DFT results

Within DFT-PBEsol, Mn2Co3Ge (P-3m1) is found to have a cell volume per atom of 11.2 Å^3/atom.
RhPt5Ni4 (P4/mmm) was studied in HISS, where its near-EF spin polarization equals -29.20 % and its maximum site-projected spin moment equals 1.504 μB.
Within DFT-HSE06, BaPbTi2O6 (Pmm2) (with the lattice vectors of BaPbSn2O6) is found to have a calculated smallest direct gap of 3.269 eV.
Within DFT-HSE06, Ba2IrO6 (Fm-3m) is found to have a density of states within about 0.2 eV of the Fermi energy of 0.534 states/eV per atom.